Computed values

(010) PdPtTe4 surface in P2_1/c, no. 14, 9.9 Å film / PET-OMAD-S (machine-learned potential) / surface energy 0.3 J/m2
(100) VNbBi2O8 surface in I-4m2, no. 119, 3.7 Å film / LDA+U (remark: doubtful: it includes the strain energy of another functional's geometry) / surface energy 0.6 J/m2
(11-20) ZnNiSe2 surface in R-3m, no. 166, 7.2 Å film / DFT-LDA (remark: doubtful: it includes the strain energy of another functional's geometry) / surface energy 0.8 J/m2
(11-20) Al2PAs surface in R3m, no. 160, 6.0 Å film / GGA-PBE / surface energy 0.8 J/m2
(100) Cu2Pt surface in I4/mmm, no. 139, 4.1 Å film / MACE-MPA-0 (machine-learned potential) (remark: doubtful: the cell's symmetry or starting geometry may have kept it from a lower structure) / surface energy 1.6 J/m2
(10-11) Ag4SrAs2 surface in R-3m, no. 166, 3.9 Å film / GGA-PBE / surface energy 0.7 J/m2
(100) orthorhombic nickel germanide surface, 10.7 Å film / GGA-PBEsol / surface energy 2.0 J/m2
LiGaS2 (lithium thiogallate) in Pmn2_1, no. 31, (100) face, 17.1 Å film / DFT-LDA (remark: doubtful: it includes the strain energy of another functional's geometry) / surface energy 0.5 J/m2
Sr4BiSb in I4mm, (100) surface, 10.0 Å film / GGA-PBEsol / surface energy 0.5 J/m2
Co in Fm-3m, (110) surface, 8.7 Å film / GGA-PBE / surface energy 2.5 J/m2; vs lab value: Co (Fm-3m): mean surface energy 1.95 J/m² (solid at melting point)
PbS in P63mc, (11-20) surface, 6.2 Å film / r²SCAN / surface energy 0.4 J/m2
(11-20) Ga2In3P3As2 surface in R3m, no. 160, 4.1 Å film / r²SCAN (remark: doubtful: it includes the strain energy of another functional's geometry) / surface energy 0.5 J/m2